When LaInS3 (Pnma, No. 62) is calculated with DFT (LDA), the electron effective mass is 0.54 mₑ. We ran SCAN+rVV10 on Cs2AuCl (R3m, No. 160) and found that its E_form is -1.28 eV/atom.